Relaxed structures from a DFT study of interstitial He at the C core of the basal 30° Shockley partial in SiC (P63mc)

They can include metastable forms and reference structures, such as a clean host or a free molecule. Learned potentials proposed many of the starting structures, and made any amorphous part.

The defect in the dipole's cell (C448HeSi448, charge +2), relaxed in r2SCAN:
897
Lattice="19.1785 -20.1684 -0.681 18.2296 20.1684 0.7312 0 0 12.3107" pbc="T T T"
C 20.726 -0.311 0.032
Si 17.153 0.312 0.044
Si 20.823 -2.201 0.146
C 15.408 -0.331 0.1
Si 11.872 0.262 0.063
C 17.267 -17.958 0.181
Si 20.834 -17.333 0.187
C 20.885 -15.443 0.243
C 20.9 -5.353 0.248
Si 19.106 -4.73 0.235
C 19.06 -2.833 0.167
C 24.451 -2.793 0.2
Si 15.496 -2.22 0.201
Si 26.235 -2.17 0.234
C 15.552 -15.434 0.277
Si 19.115 -14.808 0.253
C 19.14 -12.914 0.287
C 24.501 -12.929 0.311
Si 15.587 -12.285 0.321
Si 20.926 -12.291 0.288
C 15.592 -10.403 0.324
C 20.932 -10.399 0.302
Si 17.37 -9.771 0.302
Si 22.714 -9.766 0.323
C 17.362 -7.879 0.286
C 22.707 -7.862 0.319
Si 15.583 -7.261 0.3
Si 20.918 -7.247 0.287
C 15.565 -5.376 0.275
Si 13.784 -4.757 0.315
Si 24.476 -4.704 0.284
C 13.748 -2.866 0.283
Si 10.251 -2.32 0.341
C 13.805 -12.903 0.361
C 10.256 -10.391 0.427
C 26.287 -10.406 0.383
Si 12.036 -9.772 0.375
Si 28.071 -9.776 0.448
C 12.033 -7.893 0.357
Si 10.252 -7.283 0.417
Si 26.284 -7.225 0.391
C 10.249 -5.414 0.421
C 26.281 -5.307 0.36
C 28.067 -7.859 0.473
Si 8.478 -4.784 0.494
Si 29.891 -4.711 0.532
C 8.486 -2.908 0.532
C 31.668 -5.349 0.587
C 29.925 -2.797 0.584
Si 4.995 -2.222 0.644
Si 8.666 0.245 0.589
C 3.215 -2.845 0.658
Si 31.746 -2.2 0.671
C 5.068 -0.329 0.741
C 31.843 -0.298 0.811
Si 3.321 0.311 0.769
Si 35.419 0.321 0.823
Si 30.128 0.376 0.865
C 3.422 2.201 0.866
Si 7.049 2.784 0.933
Si 33.746 2.85 0.949
C 8.847 2.112 0.987
C 30.208 2.246 1.011
C 7.089 4.683 0.992
Si 5.303 5.335 0.96
Si 7.112 7.855 1.038
Si 28.5 2.946 1.146
Si 10.698 5.293 1.121
Si 32.024 5.381 1.062
C 10.69 7.21 1.122
C 28.478 4.795 1.165
Si 26.704 5.424 1.249
C 26.708 7.293 1.236
Si 12.473 7.85 1.206
Si 28.486 7.91 1.173
C 12.464 9.752 1.214
Si 24.924 10.403 1.228
C 24.928 12.281 1.222
Si 12.471 12.917 1.242
C 24.999 2.267 1.335
C 12.499 4.683 1.261
C 23.183 4.756 1.332
Si 16.077 5.35 1.332
C 16.053 7.246 1.285
C 21.384 7.266 1.314
Si 17.827 7.877 1.307
Si 23.151 7.901 1.288
C 17.817 9.766 1.292
C 23.149 9.777 1.267
Si 14.248 10.387 1.259
Si 19.595 10.4 1.292
C 14.251 12.291 1.277
C 19.601 12.293 1.297
Si 17.826 12.914 1.304
Si 23.157 12.91 1.268
C 17.849 14.804 1.333
C 23.172 14.792 1.297
Si 16.08 15.435 1.33
Si 21.408 15.431 1.332
C 14.344 2.188 1.429
C 19.711 2.216 1.44
Si 12.526 2.785 1.359
Si 17.918 2.838 1.436
Si 23.21 2.877 1.388
C 17.868 4.726 1.365
Si 21.399 5.378 1.35
C 16.126 17.333 1.387
Si 17.92 17.962 1.407
Si 25.093 0.394 1.489
C 17.995 19.858 1.484
C 18.069 -0.322 1.587
C 23.383 -0.295 1.557
Si 14.457 0.297 1.609
Si 19.811 0.322 1.55
C 19.927 -17.96 1.711
Si 18.168 -17.327 1.728
C 16.4 -2.847 1.739
C 21.741 -2.82 1.706
Si 18.154 -2.211 1.694
Si 23.509 -2.189 1.706
C 12.67 -0.354 1.704
C 18.214 -15.439 1.786
Si 16.45 -14.802 1.816
Si 21.793 -14.816 1.792
C 21.818 -12.917 1.825
Si 18.253 -12.289 1.831
Si 23.606 -12.297 1.848
C 18.26 -10.402 1.839
Si 20.039 -9.769 1.838
C 14.694 -7.882 1.848
C 20.031 -7.872 1.826
Si 18.248 -7.254 1.819
C 18.228 -5.365 1.785
C 23.584 -5.335 1.823
Si 16.442 -4.74 1.797
Si 21.783 -4.721 1.782
C 27.191 -2.742 1.838
Si 12.831 -2.236 1.812
C 16.47 -12.912 1.851
Si 12.924 -12.272 1.91
C 12.926 -10.399 1.905
C 23.609 -10.398 1.868
Si 14.703 -9.77 1.866
Si 25.393 -9.768 1.913
C 25.388 -7.852 1.92
Si 12.913 -7.265 1.884
Si 23.597 -7.237 1.862
C 12.895 -5.381 1.869
Si 11.114 -4.759 1.944
Si 27.185 -4.683 1.91
Si 9.363 -9.771 1.975
C 9.361 -7.899 1.962
Si 7.588 -7.274 2.021
Si 28.965 -7.235 2.029
C 7.596 -5.401 2.043
C 28.972 -5.321 2.042
C 11.07 -2.836 1.951
Si 5.836 -4.75 2.101
Si 32.579 -4.727 2.148
Si 7.662 -2.26 2.111
Si 29.016 -2.188 2.115
C 5.872 -2.857 2.158
C 32.622 -2.824 2.209
Si 2.344 -2.209 2.207
C 7.82 -0.369 2.186
Si 34.428 -2.204 2.251
C 2.411 -0.315 2.283
C 29.149 -0.273 2.348
C 34.504 -0.306 2.346
Si 0.663 0.319 2.305
Si 6.02 0.285 2.269
Si 32.755 0.335 2.374
C 6.122 2.172 2.439
Si 4.342 2.818 2.423
C 32.842 2.22 2.481
C 4.393 4.712 2.482
Si 9.781 2.724 2.618
Si 31.106 2.875 2.555
C 9.792 4.643 2.624
C 31.123 4.753 2.606
Si 8.001 5.305 2.556
C 8.008 7.219 2.582
C 27.592 2.336 2.71
Si 29.371 5.418 2.691
C 29.373 7.289 2.7
Si 9.793 7.844 2.651
C 9.787 9.753 2.677
Si 11.569 10.387 2.743
Si 27.604 0.541 2.758
C 25.824 4.793 2.81
Si 13.396 5.327 2.802
C 13.376 7.23 2.76
C 24.043 7.284 2.826
Si 15.154 7.865 2.812
Si 20.491 7.888 2.85
Si 25.815 7.909 2.781
C 15.143 9.759 2.805
C 20.485 9.771 2.83
C 25.815 9.778 2.759
Si 16.924 10.394 2.828
Si 22.26 10.405 2.81
C 11.568 12.299 2.767
C 16.929 12.291 2.839
C 22.266 12.291 2.809
Si 15.151 12.913 2.825
Si 20.493 12.915 2.836
C 11.609 2.134 2.9
C 22.359 2.231 2.946
Si 25.819 2.937 2.854
C 15.193 4.713 2.872
C 20.529 4.737 2.902
Si 18.743 5.363 2.896
Si 24.045 5.406 2.856
C 18.721 7.256 2.853
C 15.173 14.808 2.853
C 20.513 14.801 2.865
Si 18.747 15.435 2.881
C 18.789 17.329 2.935
C 17.042 2.205 2.984
Si 15.24 2.823 2.957
Si 20.572 2.851 2.965
C 15.411 -0.335 3.14
C 20.71 -0.313 3.106
C 26.039 -0.268 3.084
Si 17.154 0.31 3.099
Si 22.447 0.339 3.07
C 19.056 -2.835 3.247
Si 20.816 -2.202 3.224
C 17.266 -17.957 3.256
Si 20.835 -17.333 3.262
C 20.886 -15.443 3.32
Si 19.115 -14.808 3.33
C 15.565 -5.376 3.349
C 20.898 -5.354 3.326
Si 19.104 -4.731 3.313
C 13.747 -2.868 3.337
C 24.444 -2.795 3.28
Si 15.495 -2.223 3.264
Si 26.225 -2.168 3.319
Si 11.793 0.253 3.297
C 15.551 -15.433 3.353
C 13.805 -12.902 3.438
C 19.14 -12.913 3.364
C 24.499 -12.926 3.389
Si 15.587 -12.284 3.397
Si 20.926 -12.291 3.366
C 15.592 -10.403 3.398
C 20.931 -10.399 3.379
Si 17.37 -9.771 3.378
Si 22.713 -9.768 3.401
C 12.033 -7.893 3.434
C 17.363 -7.879 3.362
C 22.706 -7.864 3.397
Si 15.583 -7.261 3.377
Si 20.918 -7.248 3.364
C 26.279 -5.308 3.441
Si 13.784 -4.758 3.387
Si 24.473 -4.705 3.364
C 10.256 -10.39 3.504
C 26.287 -10.406 3.461
Si 12.037 -9.771 3.451
Si 28.07 -9.776 3.526
Si 10.252 -7.285 3.486
Si 26.283 -7.225 3.47
C 10.248 -5.417 3.492
C 28.066 -7.859 3.55
Si 8.475 -4.791 3.582
Si 29.889 -4.705 3.613
C 8.473 -2.919 3.64
Si 10.229 -2.319 3.592
C 31.666 -5.347 3.664
C 3.214 -2.845 3.729
C 29.918 -2.788 3.665
Si 4.994 -2.222 3.712
Si 31.739 -2.195 3.751
C 5.07 -0.328 3.78
Si 3.321 0.311 3.824
Si 8.591 0.258 3.824
C 31.827 -0.293 3.891
Si 35.418 0.322 3.898
C 3.423 2.201 3.94
Si 30.1 0.38 3.986
Si 7.034 2.799 4.018
Si 33.744 2.851 4.025
Si 5.299 5.34 4.038
C 8.81 2.134 4.081
C 30.196 2.253 4.092
C 7.081 4.692 4.072
Si 32.023 5.382 4.14
Si 7.111 7.855 4.116
C 10.217 -0.511 4.152
Si 28.479 2.952 4.247
C 28.479 4.805 4.241
Si 10.7 5.293 4.196
C 10.691 7.21 4.198
Si 28.485 7.912 4.25
C 12.504 4.687 4.332
Si 26.705 5.427 4.329
C 26.707 7.297 4.314
Si 12.473 7.849 4.283
C 12.464 9.752 4.291
C 23.149 9.778 4.344
Si 14.248 10.388 4.337
Si 24.924 10.404 4.306
C 24.928 12.282 4.299
Si 12.47 12.919 4.32
Si 23.157 12.91 4.343
C 24.988 2.26 4.413
Si 12.538 2.794 4.43
C 17.866 4.725 4.443
C 23.18 4.756 4.41
Si 16.075 5.348 4.41
Si 21.398 5.379 4.428
C 16.052 7.245 4.363
C 21.383 7.267 4.391
Si 17.826 7.877 4.384
Si 23.15 7.903 4.367
C 17.817 9.765 4.37
Si 19.595 10.4 4.37
C 14.25 12.292 4.355
C 19.601 12.293 4.375
Si 17.826 12.914 4.382
C 17.849 14.805 4.41
C 23.171 14.792 4.37
Si 16.079 15.436 4.407
Si 21.407 15.431 4.407
C 14.36 2.19 4.501
C 19.708 2.215 4.519
Si 17.915 2.836 4.515
Si 23.209 2.874 4.466
C 16.125 17.334 4.463
Si 17.92 17.962 4.483
C 23.35 -0.295 4.619
Si 19.8 0.32 4.629
Si 25.068 0.373 4.569
C 17.993 19.858 4.561
C 18.05 -0.321 4.666
Si 14.541 0.297 4.67
C 19.93 -17.961 4.787
Si 18.169 -17.328 4.805
C 16.387 -2.843 4.817
C 21.733 -2.824 4.782
Si 18.145 -2.211 4.772
Si 23.496 -2.186 4.782
C 12.852 -0.369 4.753
C 18.214 -15.44 4.863
Si 16.449 -14.802 4.894
Si 21.789 -14.812 4.87
C 16.469 -12.911 4.928
C 21.816 -12.915 4.903
Si 18.253 -12.288 4.909
Si 23.606 -12.297 4.926
C 18.259 -10.401 4.916
C 23.609 -10.398 4.946
Si 14.708 -9.774 4.944
Si 20.038 -9.769 4.916
C 14.705 -7.893 4.926
C 20.03 -7.872 4.904
Si 18.246 -7.253 4.896
Si 23.596 -7.239 4.94
C 12.928 -5.418 4.946
C 18.224 -5.364 4.863
C 23.581 -5.339 4.901
Si 16.437 -4.738 4.875
Si 21.78 -4.723 4.859
C 27.191 -2.74 4.913
Si 12.875 -2.262 4.884
Si 12.925 -12.268 4.988
C 12.928 -10.395 4.983
Si 25.393 -9.767 4.991
C 9.364 -7.89 5.041
C 25.387 -7.852 4.999
Si 12.93 -7.284 4.962
Si 11.153 -4.836 5.018
Si 27.186 -4.676 4.988
C 11.168 -3.007 5.018
Si 9.365 -9.767 5.053
Si 7.587 -7.275 5.101
Si 28.965 -7.234 5.106
C 7.588 -5.405 5.123
C 28.972 -5.321 5.12
Si 5.825 -4.756 5.179
Si 32.581 -4.726 5.224
C 5.837 -2.872 5.236
Si 7.596 -2.255 5.189
Si 29.014 -2.16 5.207
C 32.626 -2.824 5.281
Si 2.351 -2.209 5.285
Si 34.43 -2.203 5.326
C 7.595 -0.363 5.266
C 2.43 -0.314 5.36
C 34.511 -0.306 5.417
Si 0.671 0.317 5.381
Si 5.914 0.302 5.355
Si 32.766 0.336 5.447
C 29.14 -0.257 5.472
C 6.095 2.187 5.518
Si 4.33 2.831 5.503
C 32.843 2.222 5.556
Si 31.103 2.876 5.631
C 4.386 4.72 5.561
Si 8.002 5.306 5.633
Si 9.797 2.737 5.685
C 9.797 4.65 5.7
C 31.124 4.756 5.683
C 8.008 7.22 5.66
Si 9.793 7.843 5.729
C 27.585 2.376 5.781
Si 29.374 5.43 5.764
C 13.375 7.227 5.839
C 29.375 7.298 5.776
C 9.787 9.752 5.755
C 25.815 9.781 5.837
Si 11.569 10.387 5.82
C 11.568 12.299 5.844
C 10.232 -0.507 5.859
Si 25.829 2.941 5.917
C 25.819 4.801 5.886
Si 13.393 5.323 5.883
Si 24.045 5.409 5.932
C 18.722 7.255 5.931
C 24.041 7.287 5.903
Si 15.153 7.864 5.889
Si 20.491 7.888 5.928
Si 25.814 7.912 5.858
C 15.143 9.758 5.883
C 20.485 9.771 5.908
Si 16.924 10.393 5.906
Si 22.26 10.406 5.888
C 16.929 12.291 5.916
C 22.267 12.293 5.887
Si 15.151 12.913 5.903
Si 20.494 12.916 5.914
C 15.174 14.808 5.93
C 20.515 14.802 5.942
C 11.638 2.154 5.962
C 22.36 2.229 6.026
Si 15.237 2.822 6.038
Si 20.574 2.85 6.043
C 15.192 4.712 5.952
C 20.529 4.736 5.979
Si 18.743 5.362 5.974
Si 18.748 15.436 5.958
C 18.792 17.331 6.012
C 25.946 -0.287 6.089
Si 22.447 0.337 6.144
Si 27.58 0.559 6.138
C 17.04 2.205 6.067
C 15.404 -0.331 6.25
C 20.71 -0.314 6.186
Si 11.872 0.264 6.196
Si 17.151 0.311 6.197
C 17.267 -17.957 6.333
Si 20.833 -17.333 6.342
C 19.054 -2.835 6.323
Si 20.815 -2.204 6.301
C 15.55 -15.433 6.431
C 20.885 -15.443 6.398
Si 19.114 -14.808 6.408
C 19.139 -12.914 6.442
Si 20.925 -12.291 6.444
C 17.362 -7.879 6.442
Si 20.917 -7.248 6.442
C 15.563 -5.375 6.431
C 20.897 -5.355 6.404
Si 19.104 -4.731 6.391
Si 24.47 -4.706 6.441
C 13.744 -2.861 6.435
C 24.431 -2.804 6.355
Si 15.494 -2.219 6.354
Si 26.203 -2.152 6.374
C 13.804 -12.901 6.516
C 24.5 -12.928 6.467
Si 15.587 -12.284 6.477
C 15.592 -10.402 6.479
C 20.931 -10.399 6.457
C 26.287 -10.406 6.539
Si 12.037 -9.77 6.531
Si 17.37 -9.771 6.457
Si 22.713 -9.767 6.479
C 12.033 -7.891 6.512
C 22.706 -7.863 6.475
Si 15.582 -7.259 6.456
Si 26.283 -7.222 6.548
C 26.279 -5.304 6.518
Si 13.782 -4.754 6.47
Si 10.245 -2.312 6.483
C 10.257 -10.389 6.583
Si 28.07 -9.775 6.603
C 28.066 -7.858 6.627
Si 10.252 -7.281 6.573
C 10.248 -5.41 6.577
Si 8.477 -4.781 6.649
C 31.67 -5.35 6.741
Si 29.895 -4.706 6.687
C 8.482 -2.903 6.684
C 29.934 -2.798 6.738
Si 8.627 0.249 6.701
C 3.214 -2.845 6.813
Si 4.994 -2.222 6.799
Si 31.753 -2.195 6.826
C 5.066 -0.328 6.895
Si 3.319 0.311 6.923
C 31.873 -0.296 6.965
Si 35.419 0.322 6.974
Si 30.148 0.354 7.036
C 3.421 2.202 7.021
C 8.837 2.112 7.136
Si 7.046 2.787 7.088
Si 33.745 2.85 7.101
C 7.087 4.684 7.147
Si 5.302 5.336 7.115
C 30.201 2.247 7.165
Si 32.022 5.383 7.217
Si 7.111 7.855 7.194
Si 28.486 2.984 7.295
C 28.489 4.831 7.318
Si 10.699 5.293 7.276
C 10.69 7.209 7.277
Si 28.486 7.912 7.328
C 12.499 4.681 7.417
Si 26.709 5.431 7.401
C 16.053 7.245 7.44
C 26.708 7.301 7.39
Si 12.473 7.849 7.361
Si 23.151 7.902 7.444
C 12.464 9.752 7.369
C 17.817 9.765 7.447
C 23.149 9.778 7.423
Si 14.248 10.387 7.415
Si 19.595 10.4 7.448
Si 24.925 10.404 7.384
C 14.251 12.291 7.432
C 24.928 12.282 7.378
Si 12.472 12.918 7.397
Si 23.157 12.91 7.424
C 25.001 2.254 7.489
Si 12.527 2.782 7.517
Si 23.219 2.872 7.543
C 17.868 4.726 7.52
C 23.183 4.754 7.487
Si 16.077 5.349 7.487
Si 21.4 5.377 7.506
C 21.384 7.266 7.469
Si 17.827 7.877 7.462
C 19.601 12.293 7.453
Si 17.826 12.914 7.46
C 17.849 14.805 7.487
C 23.171 14.791 7.453
Si 16.08 15.436 7.484
Si 21.407 15.431 7.487
C 16.126 17.334 7.539
Si 25.07 0.361 7.628
C 14.347 2.188 7.585
C 19.711 2.215 7.597
Si 17.918 2.837 7.592
Si 17.92 17.963 7.56
C 17.995 19.858 7.636
C 18.068 -0.322 7.745
C 23.352 -0.299 7.712
Si 19.811 0.321 7.709
Si 14.46 0.296 7.763
C 19.927 -17.96 7.866
Si 18.168 -17.328 7.883
C 18.213 -15.44 7.941
Si 21.792 -14.816 7.947
C 18.227 -5.365 7.941
Si 21.78 -4.723 7.937
C 16.397 -2.846 7.894
C 21.733 -2.824 7.862
Si 18.152 -2.211 7.851
Si 23.499 -2.189 7.86
C 12.678 -0.347 7.864
Si 16.449 -14.802 7.971
C 16.469 -12.912 8.006
C 21.817 -12.917 7.98
Si 18.253 -12.289 7.986
Si 23.606 -12.297 8.003
C 18.259 -10.401 7.994
C 23.609 -10.398 8.024
Si 14.703 -9.768 8.021
Si 20.039 -9.769 7.994
C 14.694 -7.879 8.003
C 20.031 -7.872 7.983
Si 12.913 -7.262 8.04
Si 18.247 -7.253 7.975
Si 23.596 -7.237 8.019
C 12.894 -5.376 8.024
C 23.582 -5.337 7.981
Si 16.441 -4.739 7.952
C 27.206 -2.721 7.981
Si 12.831 -2.229 7.967
Si 12.925 -12.269 8.067
C 12.927 -10.396 8.061
Si 9.364 -9.77 8.131
Si 25.393 -9.767 8.068
C 9.362 -7.897 8.118
C 25.387 -7.852 8.076
Si 11.113 -4.75 8.099
Si 27.19 -4.667 8.061
C 11.066 -2.82 8.104
He 10.252 0.094 8.094
Si 7.588 -7.272 8.177
Si 28.966 -7.233 8.183
C 7.597 -5.398 8.199
C 28.974 -5.32 8.196
Si 5.836 -4.748 8.257
Si 32.582 -4.728 8.302
C 5.872 -2.857 8.313
Si 7.661 -2.254 8.267
Si 29.051 -2.17 8.278
C 7.814 -0.363 8.337
C 32.629 -2.826 8.363
Si 2.345 -2.209 8.363
Si 34.433 -2.204 8.406
C 2.413 -0.314 8.44
Si 6.02 0.285 8.426
C 34.521 -0.307 8.501
Si 0.663 0.318 8.46
Si 32.775 0.332 8.529
Si 27.646 0.554 8.516
C 29.279 -0.293 8.573
C 6.12 2.174 8.594
C 32.848 2.22 8.634
Si 4.341 2.818 8.579
C 4.392 4.712 8.638
Si 31.108 2.873 8.701
Si 8 5.306 8.711
C 8.008 7.219 8.738
Si 9.78 2.727 8.775
C 9.792 4.644 8.779
C 31.126 4.754 8.762
Si 29.376 5.428 8.845
Si 9.793 7.844 8.806
C 9.787 9.753 8.832
C 27.625 2.372 8.862
C 13.376 7.23 8.915
C 29.376 7.297 8.86
Si 25.815 7.91 8.936
C 25.815 9.779 8.916
Si 11.569 10.387 8.898
C 11.569 12.299 8.922
Si 25.854 2.932 8.987
C 15.194 4.713 9.027
C 25.829 4.795 8.96
Si 13.396 5.327 8.957
Si 24.051 5.404 9.007
C 18.722 7.255 9.009
C 24.044 7.283 8.981
Si 15.154 7.864 8.967
Si 20.492 7.887 9.005
C 15.143 9.758 8.96
C 20.485 9.771 8.986
Si 16.924 10.393 8.983
Si 22.26 10.405 8.966
C 16.93 12.291 8.994
C 22.266 12.291 8.965
Si 15.152 12.912 8.98
Si 20.493 12.916 8.992
C 15.176 14.807 9.008
C 20.513 14.802 9.02
Si 18.747 15.435 9.036
C 11.614 2.133 9.064
C 17.043 2.205 9.141
C 22.364 2.23 9.103
Si 15.241 2.823 9.112
Si 20.575 2.85 9.121
C 20.53 4.736 9.057
Si 18.744 5.362 9.052
C 18.789 17.33 9.091
C 26.078 -0.245 9.199
Si 22.456 0.339 9.228
C 15.414 -0.334 9.299
C 20.717 -0.312 9.272
Si 17.156 0.311 9.257
C 17.268 -17.958 9.413
Si 20.835 -17.334 9.418
C 19.057 -2.834 9.404
C 24.453 -2.789 9.429
Si 15.495 -2.222 9.421
Si 20.818 -2.203 9.382
C 15.551 -15.434 9.51
C 20.886 -15.443 9.475
Si 19.115 -14.809 9.485
C 19.14 -12.914 9.52
C 24.499 -12.925 9.544
Si 20.926 -12.291 9.521
C 20.931 -10.399 9.535
Si 17.37 -9.771 9.534
C 17.362 -7.879 9.518
Si 15.583 -7.26 9.533
Si 20.918 -7.247 9.521
C 15.564 -5.375 9.505
C 20.898 -5.354 9.484
Si 13.783 -4.756 9.542
Si 19.105 -4.73 9.47
Si 24.478 -4.699 9.516
C 13.746 -2.866 9.493
Si 26.236 -2.136 9.45
Si 11.832 0.255 9.497
C 13.805 -12.902 9.594
Si 15.587 -12.285 9.553
C 15.592 -10.403 9.554
C 26.288 -10.406 9.616
Si 12.037 -9.771 9.607
Si 22.713 -9.767 9.557
C 12.033 -7.891 9.59
C 22.706 -7.863 9.554
Si 10.252 -7.282 9.641
Si 26.285 -7.222 9.623
C 10.248 -5.412 9.647
C 26.283 -5.303 9.591
C 10.256 -10.39 9.662
Si 28.071 -9.775 9.681
C 28.067 -7.858 9.705
Si 8.476 -4.786 9.737
C 31.671 -5.353 9.819
Si 29.896 -4.714 9.766
C 8.475 -2.911 9.797
C 29.938 -2.811 9.823
Si 10.232 -2.309 9.76
C 3.216 -2.845 9.885
Si 4.997 -2.221 9.869
Si 31.755 -2.196 9.908
C 5.076 -0.327 9.941
Si 3.325 0.311 9.982
Si 8.592 0.261 10
C 31.877 -0.298 10.058
Si 35.422 0.321 10.057
Si 30.153 0.36 10.093
C 3.424 2.201 10.096
C 8.81 2.138 10.238
C 30.219 2.241 10.247
Si 7.033 2.8 10.172
Si 33.746 2.849 10.18
C 7.081 4.693 10.227
Si 5.299 5.34 10.194
Si 32.023 5.382 10.294
Si 7.111 7.855 10.271
C 10.23 -0.498 10.351
Si 28.507 2.95 10.36
C 28.488 4.805 10.402
Si 10.701 5.294 10.351
C 10.691 7.21 10.354
Si 12.473 7.849 10.438
Si 28.487 7.911 10.408
C 12.464 9.752 10.447
C 12.506 4.689 10.489
Si 26.711 5.423 10.477
C 16.053 7.245 10.518
C 21.385 7.266 10.547
C 26.709 7.294 10.469
Si 17.827 7.876 10.54
Si 23.152 7.901 10.521
C 17.817 9.765 10.525
C 23.149 9.777 10.5
Si 14.248 10.387 10.492
Si 19.595 10.4 10.526
Si 24.925 10.404 10.461
C 14.252 12.29 10.51
C 19.601 12.292 10.531
C 24.928 12.283 10.455
Si 12.473 12.916 10.474
Si 17.826 12.914 10.538
Si 23.157 12.911 10.499
C 23.172 14.792 10.525
C 25.006 2.27 10.562
Si 12.541 2.799 10.587
Si 23.218 2.876 10.617
C 17.867 4.725 10.598
C 23.185 4.756 10.564
Si 16.076 5.348 10.565
Si 21.401 5.378 10.583
C 17.849 14.804 10.566
Si 16.08 15.435 10.562
Si 21.408 15.432 10.562
C 16.127 17.333 10.62
Si 17.921 17.962 10.64
Si 25.116 0.396 10.68
C 14.363 2.191 10.658
C 19.71 2.215 10.675
Si 17.916 2.836 10.67
C 17.996 19.858 10.719
C 18.054 -0.32 10.825
C 23.398 -0.292 10.789
Si 14.551 0.298 10.833
Si 19.805 0.321 10.788
C 19.93 -17.961 10.944
C 21.745 -2.819 10.938
Si 18.147 -2.21 10.929
Si 23.515 -2.186 10.935
C 12.868 -0.371 10.935
Si 18.17 -17.329 10.962
C 18.214 -15.44 11.019
Si 16.45 -14.802 11.049
Si 21.789 -14.813 11.025
C 18.224 -5.364 11.019
Si 16.437 -4.738 11.031
Si 21.785 -4.72 11.014
C 16.389 -2.843 10.973
Si 12.88 -2.265 11.046
C 16.47 -12.912 11.084
C 21.816 -12.915 11.058
Si 12.925 -12.271 11.145
Si 18.253 -12.289 11.064
Si 23.606 -12.297 11.082
C 12.927 -10.398 11.138
C 18.259 -10.401 11.072
C 23.609 -10.398 11.102
Si 14.708 -9.775 11.099
Si 20.038 -9.769 11.071
Si 25.393 -9.767 11.145
C 14.705 -7.894 11.081
C 20.03 -7.872 11.06
Si 12.93 -7.284 11.117
Si 18.246 -7.253 11.052
Si 23.598 -7.236 11.095
C 12.929 -5.418 11.102
C 23.586 -5.334 11.056
Si 27.188 -4.677 11.138
C 27.199 -2.735 11.064
Si 9.365 -9.767 11.208
C 9.364 -7.89 11.195
C 25.388 -7.851 11.152
Si 11.155 -4.836 11.174
C 11.171 -3.008 11.179
Si 7.587 -7.274 11.255
Si 28.965 -7.236 11.261
C 7.589 -5.404 11.278
C 28.973 -5.324 11.275
Si 5.827 -4.755 11.335
Si 29.027 -2.187 11.341
Si 32.582 -4.73 11.381
C 5.841 -2.87 11.393
C 32.629 -2.829 11.443
Si 7.601 -2.252 11.351
Si 2.352 -2.209 11.441
C 7.612 -0.359 11.448
Si 34.433 -2.205 11.485
C 2.432 -0.314 11.517
Si 0.672 0.317 11.539
Si 5.925 0.302 11.517
C 29.18 -0.279 11.581
C 34.519 -0.308 11.584
Si 32.775 0.332 11.606
C 6.098 2.187 11.675
C 32.85 2.219 11.716
Si 4.332 2.83 11.659
C 4.386 4.719 11.716
Si 9.801 2.737 11.842
Si 31.114 2.875 11.778
C 31.127 4.752 11.841
Si 8.002 5.306 11.788
C 8.008 7.219 11.816
Si 27.62 0.54 11.897
C 27.603 2.335 11.93
C 9.798 4.65 11.856
Si 29.375 5.42 11.921
C 29.375 7.29 11.937
Si 9.793 7.843 11.884
C 9.787 9.752 11.91
C 25.828 4.792 12.04
Si 13.394 5.325 12.039
C 13.375 7.229 11.995
Si 15.153 7.864 12.045
Si 25.816 7.909 12.013
C 15.143 9.758 12.038
C 25.816 9.779 11.993
Si 11.569 10.387 11.976
Si 22.26 10.405 12.043
C 11.569 12.298 11.999
C 22.267 12.292 12.043
C 10.247 -0.519 12.061
C 11.64 2.152 12.116
Si 25.829 2.937 12.073
C 15.192 4.713 12.108
C 20.531 4.736 12.134
Si 18.744 5.362 12.129
Si 24.048 5.405 12.086
C 18.722 7.255 12.086
C 24.044 7.283 12.059
Si 20.492 7.888 12.082
C 20.485 9.771 12.063
Si 16.924 10.393 12.061
C 16.93 12.29 12.072
Si 15.152 12.912 12.058
Si 20.494 12.916 12.069
C 15.175 14.806 12.086
C 20.515 14.802 12.098
Si 18.748 15.435 12.114
C 17.041 2.206 12.222
C 22.367 2.231 12.178
Si 15.238 2.823 12.194
Si 20.576 2.85 12.197
C 18.793 17.331 12.169
C 26.068 -0.263 12.322
Si 22.468 0.341 12.301
